Calculated properties

HSE06 ΔSCF on r2SCAN+rVV10 geometries run on α-cristobalite SiO2(101) surface with 2.4 OSi(CH3)3 and 2.4 OH groups per nm², C atom (in CHF2; bonded to H and 2 F, and to C of the surface) of reacted CF2 (turned into CHF2 (with H from the slab, on C)), coverage 0.61 per nm² (remark: its lab check passed, but had no case like this; one of several forms of this termination; other products may be lower) finished: binding energy Eb of the carbon 1s level with respect to the vacuum level of the surface without adsorbates (calibrated to one measured line) = 295.06 eV